Simulation summary

Task: estimate the r2SCAN+rVV10 result for the reaction H(g) + Cl* → HCl(g) (abstraction by a radical) at a surface Si atom that is rebonded to a step on Cl-terminated Si(001)-(2×1) stepped surface whose SB step edges are rebonded (4.73 nm² cell) (remark: not checked against measurements).
Answer: adsorption energy before reaction (negative if bound) -0.06 eV, reaction energy (from the separated reactants to the separated products) -0.37 eV, reaction energy (from the separated reactants to the adsorbed products, before desorption) -0.50 eV and desorption energy of the gaseous product 0.13 eV

Q: What does RPBE//r2SCAN+rVV10 give for the etch step (*NH)2(*O)SiF + HF(g) → (*NH)(*O)SiF2···*NH2 (HF adding across the Si-N back bond; NH in place of two of the site's O neighbours) on silanol-terminated alpha-cristobalite SiO2 (101) surface, 4.9 OH nm⁻², all single silanols (1.63 nm² cell) (remark: not checked against measurements)?
A: The adsorption energy before reaction (negative if bound) is -0.23 eV, the reaction energy (from the separated reactants to the product) is 0.01 eV and the reaction energy (from the separated reactants to the product, at the best site found) is 0.02 eV.